First-principles data

PET-OMat-S (machine-learned potential) run on YPt2Pb in P63/mmc finished: bulk modulus = 108 GPa